DFT results

| formula | system | theory | remark | C_Q (e²qQ/h) of ¹⁷O [MHz] |
|---|---|---|---|---|
| InGaZnO4 in a low-density amorphous state at 5.53 g/cm³ | O atom (bonded to 3 In and 1 Ga; 3.31 Å from the defect) at an O vacancy holding one H (charge -1; as H on metal; the missing O was bonded to 3 In and 1 Ga; nearest metals Ga at 1.9 Å, In at 2.6 Å, In at 2.7 Å, In at 3.1 Å and Ga at 3.2 Å) | LAK on r²SCAN geometries | such values missed their lab check; a learned potential made the glass; metals trap two of the electrons, and in HSE06 such forms are almost never as stable as charge +1; includes a lasting rearrangement of the glass | -1.98 |